First-principles data

formula; space group; theory; remark; total-energy difference E − E_P4/mbm [meV atom⁻¹]
cubic SrTiO3; Pm-3m; MACE-MPA-0 (machine-learned potential); -; 0.010
CsGeI₃; Pnma; PBEsol; doubtful; -1.33
cubic SrHfO₃; Pm-3m; PBEsol; -; 24.71
tetragonal double perovskite Sr₂GaSbO₆; -; PBE; doubtful: it includes the strain energy of another functional's geometry; -13.89